Crystal, Space group, Case, Functional, Remark, Result, expt.
CNNb2Ta2, #6, fixed Ta2V2CN cell, r2SCAN, -, density of states within about 0.2 eV of the Fermi energy 0.340 states/eV per atom; orientationally averaged unscreened plasma frequency 5.660 eV; ρ_0λ averaged over transport directions 10.81 10⁻¹⁶ Ω m², -
Ge2NiRuSr, #119, ε_biax = -1.5% in the (001) plane, PBEsol, -, density of states within about 0.2 eV of the Fermi energy 0.356 states/eV per atom; strain-induced change in total energy 4.464 meV atom⁻¹; avg. in-plane stress (+ = tension) -2.647 GPa, -
YAgAl, P-62m, on the lattice of YCuAl, r2SCAN, -, density of states within about 0.2 eV of the Fermi energy 0.408 states/eV per atom, -
CoPtSi4, #123, at 3 GPa, WC, -, density of states within about 0.2 eV of the Fermi energy 0.207 states/eV per atom, -
β-molybdenum monoboride, -, ε_biax = +3.6% in the (100) plane, HSEsol, -, density of states within about 0.2 eV of the Fermi energy 0.365 states/eV per atom; mean Fermi speed 7.031 10⁵ m/s; strain-induced change in total energy 53.12 meV atom⁻¹; avg. in-plane stress (+ = tension) 22.46 GPa, -
In3S2Se2, #12, "-4.5% biaxial strain parallel to (001), zero out-of-plane strain", r2SCAN, -, density of states within about 0.2 eV of the Fermi energy 0.170 states/eV per atom; strain-induced change in total energy 43.10 meV atom⁻¹; avg. in-plane stress (+ = tension) -7.245 GPa, -
ferric oxide, #167, -, vdW-DF2, -, density of states within about 0.2 eV of the Fermi energy 0.778 states/eV per atom; spin polarization near E_F -99.85 %; highest spin moment of any atom 0.934 Bohr magnetons, "ordered moment = 4.9 μB (α, for Fe)"
LaMgP2Pt2, #164, -, LDA, -, density of states within about 0.2 eV of the Fermi energy 0.279 states/eV per atom, -
L12 Pd3Ti, -, [111] axis strained uniaxially by -1.5%, HSE06, -, density of states within about 0.2 eV of the Fermi energy 0.296 states/eV per atom; mean Fermi speed 3.199 10⁵ m/s; strain-induced change in total energy 3.186 meV atom⁻¹; applied uniaxial stress (σ > 0 for tension) -4.617 GPa, -
AgAl, #123, -, r2SCAN, -, density of states within about 0.2 eV of the Fermi energy 0.332 states/eV per atom; mean Fermi speed 10.19 10⁵ m/s; orientationally averaged unscreened plasma frequency 8.219 eV; Drude plasma frequency for light polarized in the basal plane 8.188 eV; Drude plasma frequency for light polarized along c 8.282 eV; ρ_0λ averaged over transport directions 8.685 10⁻¹⁶ Ω m², -
Y4LaAl5, P4/mmm, on the lattice of Y4ScAl5, r2SCAN+rVV10, -, density of states within about 0.2 eV of the Fermi energy 0.300 states/eV per atom, -
AgNi, #166, -, TM, -, density of states within about 0.2 eV of the Fermi energy 0.844 states/eV per atom; mean Fermi speed 3.456 10⁵ m/s; spin polarization near E_F -59.73 %; highest spin moment of any atom 0.611 Bohr magnetons, -
In2SY2, #166, ε_biax = +1% in the (0001) plane, r2SCAN, -, density of states within about 0.2 eV of the Fermi energy 0.590 states/eV per atom; strain-induced change in total energy 1.393 meV atom⁻¹; avg. in-plane stress (+ = tension) 0.827 GPa, -
Au4GePd4, #139, -, r2SCAN+rVV10, -, density of states within about 0.2 eV of the Fermi energy 0.373 states/eV per atom, -
AgRh2Sc, #123, -, PBEsol, -, density of states within about 0.2 eV of the Fermi energy 1.211 states/eV per atom; mean Fermi speed 2.988 10⁵ m/s; isotropic shear modulus μ (Hill approximation) 69.66 GPa; E_Hill 184.3 GPa; c11 236.6 GPa; c12 134.1 GPa, -
Ca2Sn2SbP, P4mm, -, r2SCAN, -, density of states within about 0.2 eV of the Fermi energy 0.233 states/eV per atom; orientationally averaged unscreened plasma frequency 4.149 eV; Drude plasma frequency for light polarized in the basal plane 4.968 eV; Drude plasma frequency for light polarized along c 1.506 eV; ρ_0λ averaged over transport directions 27.47 10⁻¹⁶ Ω m²; in-plane ρ_0 × λ (⊥ c) 19.65 10⁻¹⁶ Ω m², -
Br6RbV, #12, fixed RbVCl6 cell, PBEsol, -, density of states within about 0.2 eV of the Fermi energy 0.243 states/eV per atom, -
inverse Heusler Mn2RuSn, -, ε_biax = -0.5% in the (111) plane, PBEsol, doubtful, density of states within about 0.2 eV of the Fermi energy 0.539 states/eV per atom; mean Fermi speed 1.914 10⁵ m/s; spin polarization near E_F 86.84 %; highest spin moment of any atom 3.146 Bohr magnetons; strain-induced change in total energy 0.824 meV atom⁻¹; avg. in-plane stress (+ = tension) -1.966 GPa, -
Mo3CuAl2, Pm, on the lattice of Ti3CuAl2, mBEEF, -, density of states within about 0.2 eV of the Fermi energy 0.696 states/eV per atom, -
AgAlHfPd, #216, at 5 GPa, GAM, -, density of states within about 0.2 eV of the Fermi energy 0.356 states/eV per atom; mean Fermi speed 4.762 10⁵ m/s, -
GaTi3, #223, -, SG4, -, density of states within about 0.2 eV of the Fermi energy 1.204 states/eV per atom, -
Mg3ZnCd, Imm2, at 2 GPa, LDA, -, density of states within about 0.2 eV of the Fermi energy 0.302 states/eV per atom, -
Pd2Ag2Zn, I4/mmm, -, HSE06, -, density of states within about 0.2 eV of the Fermi energy 0.201 states/eV per atom, -
Al2NbRh, #123, -, WC, -, density of states within about 0.2 eV of the Fermi energy 0.398 states/eV per atom, -
F2Fe2OPb2S2, #139, ε_biax = -3% in the (001) plane, PBEsol+SOC, -, density of states within about 0.2 eV of the Fermi energy 0.501 states/eV per atom; highest spin moment of any atom 3.121 Bohr magnetons; largest single-atom μ_orb (magnitude) 0.048 Bohr magnetons, -
CuPd2Zn, #225, ε_biax = -1.6% in the (110) plane, r2SCAN, -, density of states within about 0.2 eV of the Fermi energy 0.160 states/eV per atom; mean Fermi speed 10.24 10⁵ m/s; strain-induced change in total energy 6.742 meV atom⁻¹; avg. in-plane stress (+ = tension) -5.199 GPa, -
W2NbSi6, Fmmm, -, optB88-vdW, -, density of states within about 0.2 eV of the Fermi energy 0.277 states/eV per atom, -
AlBaCdPt2, #119, fixed BaCdPt2In cell, AM05, -, density of states within about 0.2 eV of the Fermi energy 0.475 states/eV per atom, -
GaRh7, #225, -, HSEsol, -, density of states within about 0.2 eV of the Fermi energy 0.822 states/eV per atom, -
InMgRhZr, #216, -, HSE06, -, density of states within about 0.2 eV of the Fermi energy 0.432 states/eV per atom; mean Fermi speed 4.508 10⁵ m/s, -
CHf3N3Zr, #221, ε_biax = -0.8% in the (110) plane, r2SCAN, -, density of states within about 0.2 eV of the Fermi energy 0.266 states/eV per atom; strain-induced change in total energy 2.776 meV atom⁻¹; avg. in-plane stress (+ = tension) -4.698 GPa, -
Ge2LaPdSi, #107, -, PBEsol, -, density of states within about 0.2 eV of the Fermi energy 0.263 states/eV per atom; isotropic shear modulus μ (Hill approximation) 47.30 GPa; E_Hill 123.5 GPa; c11 162.7 GPa; c12 77.36 GPa; c13 80.88 GPa, -